DFT results

When an O atom (bonded to 4 Zn; 3.24 Å from the defect) at an O vacancy (charge +2; the missing O was bonded to 1 In, 1 Ga and 1 Zn; nearest metals Zn at 1.7 Å, In at 2.1 Å, Ga at 2.9 Å, Zn at 3.2 Å and Zn at 3.5 Å) in amorphous InGaZnO4 (cooled at 270 K/ps) is calculated with r2SCAN meta-GGA (remark: such values missed their lab check; a learned potential made the glass; includes a lasting rearrangement of the glass), the quadrupole coupling C_Q of ¹⁷O is -1.73 MHz and the field-gradient asymmetry η is 0.87.